clean Mo(110), reaction Mo(PhEt)2 → C16H19Mo* + H* (by C-H scission; Mo(PhEt)2 = bis(ethylbenzene)molybdenum) at a full inhibitor layer of bis(dimethylamino)dimethylsilane (bound by SiMe2(NMe2)2 → SiC6H17N2* + ½ H2; 2.0 per nm²), 1.54 nm² cell; r2SCAN+rVV10 (remark: the inhibitors move aside, over an unknown barrier); C–H distance of the forming or breaking bond in the activated complex: 1.57 angstrom; H–Mo distance of the forming or breaking bond in the activated complex: 1.83 angstrom; C–Mo distance of the forming or breaking bond in the activated complex: 3.53 angstrom